Simulation summary

Cu2MgSiSe2S2 (space group C2) by HSE06 hybrid DFT => lattice thermal conductivity along a at 300 K by the Boltzmann equation in HSE06 4.23 W/(m K), lattice thermal conductivity along b at 300 K by the Boltzmann equation in HSE06 4.17 W/(m K), lattice thermal conductivity along c at 300 K by the Boltzmann equation in HSE06 4.39 W/(m K), free path beyond which half of the heat is carried at 300 K by the Boltzmann equation in HSE06 124.5 nm, mean lattice thermal conductivity with one isotope of each element at 300 K by the Boltzmann equation in HSE06 4.23 W/(m K), share of the heat-carrying phonons' scattering that is by four-phonon collisions at 300 K by the Boltzmann equation in HSE06 13.0 %
CeNiB<sub>2</sub>O<sub>6</sub> (space group R-3) by HSE06 hybrid DFT (remark: without scattering by spins) => lattice thermal conductivity along a at 300 K by the Boltzmann equation in HSE06 5.19 W/(m K), lattice thermal conductivity along b at 300 K by the Boltzmann equation in HSE06 5.19 W/(m K), lattice thermal conductivity along c at 300 K by the Boltzmann equation in HSE06 5.07 W/(m K), mean lattice thermal conductivity with one isotope of each element at 300 K by the Boltzmann equation in HSE06 5.22 W/(m K), lattice thermal conductivity in its best direction at 300 K by the Boltzmann equation in HSE06 5.19 W/(m K)
GaBa<sub>3</sub>N<sub>3</sub> (space group P6<sub>3</sub>/m) by HSE06 hybrid DFT => lattice thermal conductivity along a at 300 K by the Boltzmann equation in HSE06 1.73 W/(m K), lattice thermal conductivity along b at 300 K by the Boltzmann equation in HSE06 1.73 W/(m K), lattice thermal conductivity along c at 300 K by the Boltzmann equation in HSE06 3.18 W/(m K), free path beyond which half of the heat is carried at 300 K by the Boltzmann equation in HSE06 21.1 nm, mean lattice thermal conductivity with one isotope of each element at 300 K by the Boltzmann equation in HSE06 2.22 W/(m K), share of the heat-carrying phonons' scattering that is by four-phonon collisions at 300 K by the Boltzmann equation in HSE06 10.5 %
Mo<sub>2</sub>SnO<sub>8</sub> (space group P2/c) by HSE06 hybrid DFT => lattice thermal conductivity along a at 300 K by the Boltzmann equation in HSE06 6.60 W/(m K), lattice thermal conductivity along b at 300 K by the Boltzmann equation in HSE06 5.16 W/(m K), lattice thermal conductivity along c at 300 K by the Boltzmann equation in HSE06 7.02 W/(m K), free path beyond which half of the heat is carried at 300 K by the Boltzmann equation in HSE06 52.9 nm, mean lattice thermal conductivity with one isotope of each element at 300 K by the Boltzmann equation in HSE06 6.14 W/(m K), share of the heat-carrying phonons' scattering that is by four-phonon collisions at 300 K by the Boltzmann equation in HSE06 5.4 %